crystal  case  method  remark  result
the reaction H2O* + I* → HI* + OH* on Mo(321) precovered with 6.3 I per nm²  1.11 nm² cell  r2SCAN+rVV10//rev-vdW-DF2  the same calculation in rev-vdW-DF2 missed its lab check on clean surfaces' barriers  activation barrier from the separately adsorbed reactants 1.59 eV; energy of the transition state less that on the clean surface, both relative to the gas 1.82 eV
reaction RuH* + H* → Ru* + H2* on Al/Ru-terminated RuAl(110)  -  RPBE//rev-vdW-DF2  the path's real top is probably higher; only an estimate, as no saddle converged  activation barrier from the separately adsorbed reactants 0.83 eV
step MoCl4* + SiI3* → MoCl3* + SiClI3* on the Si-terminated (10-11) facet of hexagonal MoSi2  -  r2SCAN+rVV10//rev-vdW-DF2  the same calculation in rev-vdW-DF2 missed its lab check; the surface itself rearranges; an adsorbate has partly split; a lower path, on which other bonds change too, may exist  activation barrier from the separately adsorbed reactants 1.81 eV
the reaction Al(C2H5)* + H* → Al* + C2H6* on Al-terminated D023-ZrAl3(110)  -  r2SCAN+rVV10//rev-vdW-DF2  the same calculation in rev-vdW-DF2 missed its lab check  activation barrier from the separately adsorbed reactants 1.92 eV